{"compound": "HgLi2SiSe2Te2", "space_group": "Fmm2, orthorhombic", "system": "shear strain of +3.6% between the [010] and [100] directions", "method": "HSE", "remark": "without LO-TO splitting", "top optical phonon [cm-1]": 413}
{"compound": "NiAs-type ScTe", "space_group": "P63/mmc", "system": "+3% uniaxial strain along [11-20]", "method": "r²SCAN", "volume [Å³/atom]": 26.0}
{"compound": "Al2Cu3Ag2", "space_group": "C2/m, monoclinic", "method": "vdW-DF", "theoretical band gap [eV]": 0.00}
{"compound": "MgGeN2", "space_group": "I-42d", "method": "PBEsol on HSE06 bands with spin–orbit coupling", "hole mobility at 300 K (in the basal plane) [cm²/(V s)]": 43.74, "hole mobility at 300 K (along c) [cm²/(V s)]": 79.63, "hole mobility at 300 K (in the strained plane, on average) [cm²/(V s)]": 61.69, "hole mobility at 300 K (normal to the strained plane) [cm²/(V s)]": 43.74}
{"compound": "Mg3AlGaO6", "space_group": "R3m", "method": "GGA-PBEsol", "elastic constant C33 [GPa]": 257.6, "elastic constant C44 [GPa]": 52.20, "Poisson's ratio (Hill average)": 0.358, "longitudinal speed of sound in a polycrystal [km/s]": 7.733, "transverse speed of sound in a polycrystal [km/s]": 3.638, "elastic Debye temperature [K]": 550.2}
{"compound": "Sc2Ba2P2C", "space_group": "I4/mmm, tetragonal", "method": "r²SCAN", "volume [Å³/atom]": 24.0}
{"compound": "CrMo2Pd6Zn3", "space_group": "Cmmm", "method": "BLYP", "remark": "not the ground state", "density of states within about 0.4 eV of the Fermi level [states/eV per atom]": 0.594, "spin polarisation near the Fermi level [%]": 27.09, "largest spin moment on one atom [μB]": 3.009}
{"compound": "Sc3ZrCu2", "space_group": "P4/mmm", "system": "+1.2% biaxial strain in the (001) plane", "method": "r²SCAN", "density of states within about 0.2 eV of the Fermi level [states/eV per atom]": 0.835, "energy relative to the unstrained cell [meV/atom]": 2.611, "mean in-plane stress, positive in tension [GPa]": 1.717}